Simulation summary

Compound  Case  Method  Remark  Result
W(110)/monoclinic HfO2(010)/W(110) with an excess of 5.6 O atoms nm⁻²  mean line of the regular W atoms inside the electrode in a stack  LAK ΔSCF on r2SCAN geometries  one small model of the interface  XPS binding energy of W 4f7/2 with respect to the Fermi level, calibrated to a single experimental line 31.16 eV
clean W(110)  surface W atom (bonded to H and 10 W; level with the adsorbate-free surface's top heavy atom; one of 4 alike) beside the adsorbed product of the step H2 → H* + H* (H2 dissociates at a bond to H), 0.88 nm⁻² coverage  RPBE ΔSCF on r2SCAN+rVV10 geometries  its lab check passed, but had no case like this; the product may have lower forms  Fermi-referenced W 4f7/2 XPS binding energy calibrated to a single measured peak 31.23 eV; W 4f7/2 chemical shift referenced to the substrate's own W 4f7/2 line -0.16 eV
(110) surface of molybdenum with a 2×1 superstructure of oxygen in threefold hollows at half-monolayer coverage  W atom (in C5O5W; bonded to 5 C, and to O of the surface) of reacted W(CO)6 (split into C5O5W (on Mo and O) and CO (on Mo)), 0.89 nm⁻² coverage  r2SCAN ΔSCF on r2SCAN+rVV10 geometries  its lab check passed, but had no case like this; its calibration, in a metal, may not carry over; other products may be lower; less sure for a transition metal in a compound  Fermi-referenced W 4f7/2 XPS binding energy calibrated to a single measured peak 31.50 eV
clean Ir(111)  W atom (in C4O4W; bonded to 4 C, and to 3 Ir of the surface) of the adsorbed product of the step W(CO)5* → W(CO)4* + CO* (earlier: W(CO)6 dissociates at its bond to CO), 0.98 nm⁻² coverage  PBEsol ΔSCF on r2SCAN+rVV10 geometries  its lab check passed, but had no case like this; its calibration, in a metal, may not carry over; the product may have lower forms; less sure for a transition metal in a compound  Fermi-referenced W 4f7/2 XPS binding energy calibrated to a single measured peak 30.94 eV